crystal; system; theory; remark; change in defect formation energy at -2% biaxial strain in the (111) plane, most favorable orientation [meV]
Au (gold); Be_Au; DFT-PBEsol; "it may have changed its form; this method missed its lab check"; -134